Simulation summary

Compound & Space group & Case & Method & Remark & Result \\
\hline
Br$_{2}$CdO$_{2}$Sn$_{2}$ & - & N on the O site ($\mathrm{N_{O}}$) in a sheet, x_N = 10% & r2SCAN meta-GGA & - & electron affinity (EA) 5.49 eV \\
ordered PdSe$_{0.5}$S$_{1.5}$ & #7 & - & rVV10 & - & V/N 20.6 Å³ per atom \\
Pd6AgAlGa & Fmm2 & - & DFT (PBEsol) & - & theoretical bandgap 0.00 eV \\
MoV$_{6}$(100) slab & #12 & slab thickness = 13.3 Å & DFT (PBEsol) & - & work function 4.06 eV \\
Cu2GeSSe2 & Cm & Ga substituting for Ge, 1 in 5 & DFT (PBEsol) & - & DOS near E$_{F}$ (about ±0.4 eV) 0.257 states/eV per atom \\
Co$_{2}$HfSi$_{2}$ & #139 & Zr on the Hf site ($\mathrm{Zr_{Hf}}$), on 1 of 5 sublattice sites & r2SCAN meta-GGA & - & length of lattice vector a 3.703 angstrom; lattice parameter c 9.562 angstrom; avg. dopant–NN distance (16 neighbors) 2.948 angstrom; volumetric strain based on volume per atom 0.326 % \\
HfN$_{2}$Zn & #122 & - & HSE06 hybrid DFT & - & length of lattice vector a 4.719 angstrom; lattice parameter c 9.750 angstrom; crystallographic density D$_{x}$ 8.319 g cm⁻³; average nearest-neighbor distance ⟨d$_{NN}$⟩ 2.058 angstrom; shortest interatomic distance 2.051 angstrom \\
F$_{2}$O$_{6}$P$_{2}$Zr & #164 & - & SevenNet-0+D3(BJ) (machine-learned potential) & - & ΔH$_{f}$ -2.75 eV atom⁻¹ \\
AsCrMn & #129 & vanadium on the Mn site, on 1 of 8 sublattice sites & HSE06 hybrid DFT & - & substitutional energy -0.41 eV \\
LaMg$_{2}$Sn$_{2}$Zn$_{2}$ & - & (11-20) thin film, ~9 Å thick, indexed on the ordered crystal's axes, outermost Mg replaced by Cd & r2SCAN meta-GGA & doubtful: the cells may differ in a second way, such as a distortion that only some of them made, so their differences needn't come from the stated change & work function 4.06 eV \\
CrSCl & P3m1 & sheet, 3 layers & rVV10 & - & average nearest-neighbor distance ⟨d$_{NN}$⟩ 2.400 angstrom; separation of the outermost nuclei along the surface normal 14.34 angstrom; average interlayer distance d 5.791 angstrom \\
Al$_{2}$Cu$_{2}$PtRhTi$_{2}$ & #115 & - & DFT (PBEsol) & - & DOS near E$_{F}$ (about ±0.4 eV) 0.562 states/eV per atom \\